DFT results

Formula, Space group, System, Theory, Remark, Result
GaAl3P2Sb2, "R3m, no. 160", +2.4% shear strain between [11-20] and [1-100], r²SCAN, -, energy difference ΔE with respect to the unstrained lattice 1.876 meV atom⁻¹; shear stress τ 1.005 GPa
Al2B6N5P3, "P3m1, no. 156", -4.5% biaxial strain in the (0001) plane, GFN1-xTB (tight binding), -, energy difference ΔE with respect to the unstrained lattice 45.63 meV atom⁻¹; mean in-plane stress σ_∥ (positive = tensile) -15.25 GPa
MgPb2I6, "C2/m, no. 12", -1.5% uniaxial strain along [010], r2SCAN+D3(BJ), -, energy difference ΔE with respect to the unstrained lattice 0.738 meV atom⁻¹; uniaxial stress (tension positive) -0.406 GPa
Al5As2P3, "R3m, no. 160", +1.5% biaxial strain in the (0001) plane, GFN1-xTB (tight binding), -, energy difference ΔE with respect to the unstrained lattice 4.202 meV atom⁻¹; mean in-plane stress σ_∥ (positive = tensile) 2.029 GPa
CsRbHOCl, "P1, no. 1", "+1.5% biaxial strain in the (001) plane, other dimensions held", r2SCAN+D3(BJ), -, energy difference ΔE with respect to the unstrained lattice 1.755 meV atom⁻¹; mean in-plane stress σ_∥ (positive = tensile) 0.658 GPa
GeSi2, "P-3m1, no. 164", "+3% biaxial strain in the (0001) plane, other dimensions held", GGA-PBEsol, -, energy difference ΔE with respect to the unstrained lattice 23.59 meV atom⁻¹; mean in-plane stress σ_∥ (positive = tensile) 5.719 GPa
SrPb2O2I2, "C2/m, no. 12", "+3% biaxial strain in the (001) plane, other dimensions held", rVV10, -, energy difference ΔE with respect to the unstrained lattice 11.88 meV atom⁻¹; mean in-plane stress σ_∥ (positive = tensile) 2.045 GPa
TaPd2, "Immm, no. 71", -0.75% biaxial strain in the (100) plane, SevenNet-l3i5 (machine-learned potential), -, energy difference ΔE with respect to the unstrained lattice 1.078 meV atom⁻¹; mean in-plane stress σ_∥ (positive = tensile) -1.433 GPa
Al2PAs, "Pmc21, no. 26", "+1.5% uniaxial strain along [100], other dimensions held", mBEEF, -, energy difference ΔE with respect to the unstrained lattice 2.313 meV atom⁻¹; uniaxial stress (tension positive) 2.276 GPa
CaF2-type CoSi2, -, +1% biaxial strain in the (001) plane, GFN1-xTB (tight binding), -, energy difference ΔE with respect to the unstrained lattice 1.424 meV atom⁻¹; mean in-plane stress σ_∥ (positive = tensile) 1.615 GPa
SiC, "P3m1, no. 156", -1.5% uniaxial strain along [11-20], Vashishta (force field), -, energy difference ΔE with respect to the unstrained lattice 2.485 meV atom⁻¹; uniaxial stress (tension positive) -5.156 GPa
Cu2AlBSe4, "I-4, no. 82", +3% uniaxial strain along [001], PET-MAD-S 1.6 (machine-learned potential), -, energy difference ΔE with respect to the unstrained lattice 3.426 meV atom⁻¹; uniaxial stress (tension positive) 1.961 GPa
In4AlGaP2As4, "Cm, no. 8", "+1.5% biaxial strain in the (001) plane, other dimensions held", GGA-PBEsol, -, energy difference ΔE with respect to the unstrained lattice 5.302 meV atom⁻¹; mean in-plane stress σ_∥ (positive = tensile) 2.127 GPa
BaSr5SSe3Te2, "Cm, no. 8", -0.8% uniaxial strain along [100], GGA-PBEsol, -, energy difference ΔE with respect to the unstrained lattice 0.526 meV atom⁻¹; uniaxial stress (tension positive) -0.662 GPa
rhombohedral V2O3, -, -1% biaxial strain in the (10-10) plane, MACE-MPA-0 (machine-learned potential), -, energy difference ΔE with respect to the unstrained lattice 1.555 meV atom⁻¹; mean in-plane stress σ_∥ (positive = tensile) -2.354 GPa
AlN, "Fm-3m, no. 225", "+1% biaxial strain in the (001) plane, other dimensions held", MEAM (force field), -, energy difference ΔE with respect to the unstrained lattice 3.317 meV atom⁻¹; mean in-plane stress σ_∥ (positive = tensile) 5.987 GPa
MgO, -, -1% uniaxial strain along [001], GGA-PBEsol, -, energy difference ΔE with respect to the unstrained lattice 0.767 meV atom⁻¹; uniaxial stress (tension positive) -2.645 GPa
B3N2P, "I-4m2, no. 119", +4.5% uniaxial strain along [100], GFN1-xTB (tight binding), -, energy difference ΔE with respect to the unstrained lattice 25.55 meV atom⁻¹; uniaxial stress (tension positive) 22.35 GPa
Rb4ClBr3, "Pm-3m, no. 221", -2.4% uniaxial strain along [110], BEEF-vdW, -, energy difference ΔE with respect to the unstrained lattice 1.145 meV atom⁻¹; uniaxial stress (tension positive) -0.324 GPa
LaAgMo2O8, "I-4, no. 82", +1.5% biaxial strain in the (001) plane, SevenNet-l3i5 (machine-learned potential), -, energy difference ΔE with respect to the unstrained lattice 2.063 meV atom⁻¹; mean in-plane stress σ_∥ (positive = tensile) 1.461 GPa
TaAs, "I41md, no. 109", +1.5% shear strain between [001] and [110], vdW-DF2, -, energy difference ΔE with respect to the unstrained lattice 0.900 meV atom⁻¹; shear stress τ 0.980 GPa
CdAlSbSe, "R3m, no. 160", -1.2% biaxial strain in the (0001) plane, LDA, -, energy difference ΔE with respect to the unstrained lattice 2.761 meV atom⁻¹; mean in-plane stress σ_∥ (positive = tensile) -1.340 GPa
CdZnIn4O8, "R3m, no. 160", -0.8% biaxial strain in the (0001) plane, r²SCAN, -, energy difference ΔE with respect to the unstrained lattice 1.389 meV atom⁻¹; mean in-plane stress σ_∥ (positive = tensile) -2.111 GPa
GeSi5, P3m1, -1.5% biaxial strain in the (0001) plane, Tersoff (force field), -, energy difference ΔE with respect to the unstrained lattice 6.152 meV atom⁻¹; mean in-plane stress σ_∥ (positive = tensile) -3.268 GPa
HgZnS2, Pna21, +2% biaxial strain in the (001) plane, GGA-PBEsol, -, energy difference ΔE with respect to the unstrained lattice 6.570 meV atom⁻¹; mean in-plane stress σ_∥ (positive = tensile) 2.354 GPa
InGa2BAs4, "R3m, no. 160", -2.4% biaxial strain in the (0001) plane, HSE, -, energy difference ΔE with respect to the unstrained lattice 12.92 meV atom⁻¹; mean in-plane stress σ_∥ (positive = tensile) -4.100 GPa
Hf2ZrTiO8, Cmm2, "+2.4% biaxial strain in the (001) plane, other dimensions held", r²SCAN, -, energy difference ΔE with respect to the unstrained lattice 19.14 meV atom⁻¹; mean in-plane stress σ_∥ (positive = tensile) 9.913 GPa
Tl2ZrF6, P-3m1, +1% biaxial strain in the (0001) plane, vdW-DF2, -, energy difference ΔE with respect to the unstrained lattice 0.520 meV atom⁻¹; mean in-plane stress σ_∥ (positive = tensile) 0.591 GPa
LaPtSn, P-6m2, -2.4% biaxial strain in the (11-20) plane, r²SCAN, doubtful, energy difference ΔE with respect to the unstrained lattice 7.891 meV atom⁻¹
GaAlAsSb, "Pmm2, no. 25", "-2.4% biaxial strain in the (001) plane, other dimensions held", SG4, -, energy difference ΔE with respect to the unstrained lattice 13.88 meV atom⁻¹; mean in-plane stress σ_∥ (positive = tensile) -3.722 GPa
SnMgSe2, "P63mc, no. 186", -0.8% uniaxial strain along [1-100], r2SCAN+rVV10, -, energy difference ΔE with respect to the unstrained lattice 0.176 meV atom⁻¹; uniaxial stress (tension positive) -0.256 GPa
Mo2STe3, P-3m1, -1% biaxial strain in the (0001) plane, LDA, -, energy difference ΔE with respect to the unstrained lattice 2.805 meV atom⁻¹; mean in-plane stress σ_∥ (positive = tensile) -2.018 GPa